Within r2SCAN, hexagonal LiN₁₆Si₈TiW₃ (space group P6₃/mmc) is found to have a Young's modulus of 191 GPa.

Interstitial N in Sc5PdGe2 (space group Cmcm) was studied in revTPSS, where its change of the cell's net moment with one N atom added equals 0.00 μB.

tetragonal CoMn₈Pt₇ (space group I4/mmm) was studied in r2SCAN, where its formation energy equals -0.7 eV per atom.

monoclinic C₅Hf₄Mo (space group C2/m) was studied in r2SCAN, where its formation energy equals -0.8 eV per atom.

Within r2SCAN, the (10-14) surface plane of rhombohedral CuSe₂Ti (space group R3m) is found to have a surface energy of 0.4 J/m².

The (20-21) surface of ZrIrBe (space group P-62m) was studied in r2SCAN, where its work function equals 4.1 eV.

Within PBEsol, trigonal Ag₂In₆Ni (space group P-3m1) is found to have a formation energy of -0.1 eV per atom.

Within PBEsol, orthorhombic IrSi₄Sr (space group Pmma) is found to have a magnetic moment of 0.0 μB per atom.

Within r2SCANh, monoclinic Al₁₂CdO₂₄Sn₅ (space group Pm) is found to have a magnetic moment of 0.0 μB per atom.

Within r2SCAN, trigonal Ge₅N₂₁Ti₂₄ (space group P-3m1) is found to have a formation energy of -1.7 eV per atom.

Mn13Si2 (space group P-1) was studied in r2SCAN, where its elongation of the equilibrium shape equals 1.04, its flatness of the equilibrium shape equals 1.1, its share of the equilibrium shape on its main form of face equals 23 %, its mean surface energy of the equilibrium shape equals 1.63 J/m², its formation energy of a 5 nm particle equals 0.100 eV per atom and its sphericity of the equilibrium shape equals 0.94.

The (301) surface plane of cubic Na₃Nb₄O₁₂Sr (space group Im-3) was studied in r2SCAN, where its surface energy equals 1.3 J/m².

orthorhombic Cd₂MgSe₃ (space group Imm2) was studied in r2SCAN+rVV10, where its shear modulus equals 15 GPa and its Young's modulus equals 42 GPa.

tetragonal BeSe₂Zn (space group I-42d) was studied in HSE06 with spin-orbit coupling where it matters, averaged at 300 K, over all directions, where its mean hole mass in HSE06 equals 0.61 mₑ.

Cs2HfTe3 (space group P21/c) was studied in r2SCAN+rVV10, where its density equals 5.63 g/cm³, its energy above competing phases equals -22 meV/atom and its cohesive energy equals 3.85 eV/atom.

orthorhombic Ga₄O₉Sb₂ (space group Pbam) was studied in a fit to the RPA's screening (on r2SCAN's bands), where its inverse range of the screening equals 1.37 Å⁻¹.